Computed values

1. a Ga vacancy near the interface of Al2O3 on As-terminated In0.5Ga0.5As(001), 8.4 Å into the In0.5Ga0.5As from interface 2, the lower As-terminated (001) face of In0.5Ga0.5As against Al2O3, at a site bonded to 4 As: HISS (remark: one site in one model; a metastable level in HSE06; the same calculation in HSE06 missed its lab check) transition level above valence band of In0.5Ga0.5As (-1/-2) 0.40 eV, transition level above valence band of In0.5Ga0.5As (-2/-3) 0.72 eV